{"formula": "AlSiO3", "sg": "P-31m, No. 162", "xc": "rMS-RPBEl", "electron effective mass m* [m0]": 1.19}
{"formula": "Rb2MgSiTe4", "sg": "I-42m, No. 121", "xc": "r2SCAN", "electron effective mass m* [m0]": 0.45}
{"formula": "Ba4SrAu2S2O6", "sg": "C2/m, No. 12", "xc": "r2SCAN", "electron effective mass m* [m0]": 0.57}
{"formula": "Cs3K3BrCl2I3", "sg": "Cm", "xc": "r2SCAN", "electron effective mass m* [m0]": 0.39}